DFT results

- Cd<sub>3</sub>AuP<sub>6</sub> (P-1, #2): DFT (PBEsol) mean distance from Cd to its 2 nearest neighbours 2.613 Å